| formula | symmetry | method | result |
|---|---|---|---|
| rhombohedral Ni3VSb2(PO4)6 | #146 | HSE06 | computed Eg (direct) 1.23 eV; computed fundamental gap including spin–orbit effects 1.17 eV |
| tetragonal SrCa2PN | #123 | HSE06 | computed Eg (direct) 1.17 eV; computed fundamental gap including spin–orbit effects 1.17 eV |
| rhombohedral CsNaPb2Cl6 | #146 | HSE06 | computed Eg (direct) 3.88 eV; computed fundamental gap including spin–orbit effects 2.70 eV; computed smallest same-k valence-to-conduction gap with SOC 2.80 eV |
| triclinic RaFe2F7 | #2 | HSE06 | computed Eg (direct) 3.33 eV; computed fundamental gap including spin–orbit effects 1.16 eV |
| tetragonal MgCd4O5 | #139 | HSE06 | computed Eg (direct) 2.25 eV; computed fundamental gap including spin–orbit effects 1.17 eV |
| rhombohedral Sc3IrO6 | #148 | HSE06 | computed Eg (direct) 3.87 eV; computed fundamental gap including spin–orbit effects 3.69 eV; computed smallest same-k valence-to-conduction gap with SOC 3.71 eV |
| NaAlSiS4 | Cmcm | HSE06 | computed Eg (direct) 3.47 eV; computed fundamental gap including spin–orbit effects 3.45 eV |
| monoclinic K2Pt(NO2)4Br2 | #14 | r2SCAN | computed Eg (direct) 2.30 eV; computed fundamental gap including spin–orbit effects 2.17 eV |